{"compound": "cubic MnCuZn₆", "space_group": "Fm-3m, cubic", "method": "vdW-DF-C09", "remark": "not the ground state", "electronic DOS in a window of about ±0.2 eV centered on the Fermi energy [states/eV per atom]": 0.430, "spin polarization ratio near the Fermi energy [%]": -5.56, "highest spin moment of any atom [μB]": 2.421}
{"compound": "monoclinic HfTaSeTe₃", "space_group": "Pm, monoclinic", "system": "biaxial ε∥ = -1%, (001) plane", "method": "rVV10", "electronic DOS in a window of about ±0.2 eV centered on the Fermi energy [states/eV per atom]": 0.492, "elastic strain energy [meV/atom]": 1.751, "average in-plane stress (tensile positive) [GPa]": -1.040}
{"compound": "HfZrZn2Ga4", "space_group": "I4/mmm", "system": "+1% biaxial strain in the (110) plane, other dimensions held", "method": "DFT (r2SCAN)", "electronic DOS in a window of about ±0.2 eV centered on the Fermi energy [states/eV per atom]": 0.247, "elastic strain energy [meV/atom]": 2.651, "average in-plane stress (tensile positive) [GPa]": 2.720}
{"compound": "A15 Nb₃Sn", "space_group": "Pm-3n, cubic", "system": "biaxial ε∥ = +1%, (001) plane", "method": "DFT (PBEsol)", "electronic DOS in a window of about ±0.2 eV centered on the Fermi energy [states/eV per atom]": 1.365, "average in-plane stress (tensile positive) [GPa]": 2.018}
{"compound": "tetragonal Ca₅Al₄Sn", "space_group": "P4/mmm, tetragonal", "method": "r²SCAN+SOC", "electronic DOS in a window of about ±0.2 eV centered on the Fermi energy [states/eV per atom]": 0.407}
{"compound": "Ni3Fe3Cu2", "space_group": "Cmmm", "method": "DFT (PBEsol)", "electronic DOS in a window of about ±0.2 eV centered on the Fermi energy [states/eV per atom]": 0.783, "spin polarization ratio near the Fermi energy [%]": -54.17, "highest spin moment of any atom [μB]": 2.769}
{"compound": "tetragonal U₃Si", "space_group": "I4/mmm, tetragonal", "system": "input structure in space group C2/m", "method": "DFT (PBEsol)", "electronic DOS in a window of about ±0.2 eV centered on the Fermi energy [states/eV per atom]": 2.083, "relative energy E_rel (reference: Fmmm structure) [meV/atom]": 0.000}
{"compound": "tetragonal SrLaRu₂Ge₂", "space_group": "P4mm, tetragonal", "system": "strained +4.5% in shear between [100] and [001]", "method": "HISS", "electronic DOS in a window of about ±0.2 eV centered on the Fermi energy [states/eV per atom]": 0.537, "elastic strain energy [meV/atom]": 4.092, "shearing stress (τ) [GPa]": 1.269}
{"compound": "monoclinic VReSe₃Te", "space_group": "Pm, monoclinic", "method": "r²SCAN+D3(BJ)", "electronic DOS in a window of about ±0.2 eV centered on the Fermi energy [states/eV per atom]": 0.336}
{"compound": "hexagonal HfTiGe", "space_group": "P-62m, hexagonal", "system": "+2% [11-20] uniaxial strain, lateral dimensions fixed", "method": "DFT (r2SCAN)", "electronic DOS in a window of about ±0.2 eV centered on the Fermi energy [states/eV per atom]": 0.462, "elastic strain energy [meV/atom]": 5.394, "uniaxial stress (+ tensile, − compressive) [GPa]": 5.047}
{"compound": "monoclinic FeCo₃Pt", "space_group": "P2₁/m, monoclinic", "method": "r²SCAN+rVV10", "electronic DOS in a window of about ±0.2 eV centered on the Fermi energy [states/eV per atom]": 0.724, "spin polarization ratio near the Fermi energy [%]": -59.60, "highest spin moment of any atom [μB]": 3.110}
{"compound": "rhombohedral TiSe₂", "space_group": "R-3m, rhombohedral", "system": "biaxial ε∥ = +0.8%, (0001) plane", "method": "SOGGA", "remark": "doubtful: the average over energy may be far from the value at the Fermi level itself, and can even change the other way", "electronic DOS in a window of about ±0.2 eV centered on the Fermi energy [states/eV per atom]": 0.308}
{"compound": "tetragonal MgPt₂Al", "space_group": "P4/mmm, tetragonal", "system": "+1% axial strain in the [001] direction", "method": "hybrid DFT (HSE06)", "electronic DOS in a window of about ±0.2 eV centered on the Fermi energy [states/eV per atom]": 0.205, "avg. Fermi velocity vF [10⁵ m/s]": 10.01}
{"compound": "AgScInAl", "space_group": "Pmmm", "method": "AM05", "electronic DOS in a window of about ±0.2 eV centered on the Fermi energy [states/eV per atom]": 0.530, "avg. Fermi velocity vF [10⁵ m/s]": 6.105}
{"compound": "Pd5NiGe4", "space_group": "Pm", "system": "-0.75% uniaxial strain along [100]", "method": "DFT (LDA)", "electronic DOS in a window of about ±0.2 eV centered on the Fermi energy [states/eV per atom]": 0.202}
{"compound": "cubic CrIr₂Sn", "space_group": "Fm-3m, cubic", "method": "PBEsol+SOC", "electronic DOS in a window of about ±0.2 eV centered on the Fermi energy [states/eV per atom]": 0.777, "highest spin moment of any atom [μB]": 2.927, "magnitude of the largest atomic orbital magnetic moment [μB]": 0.102}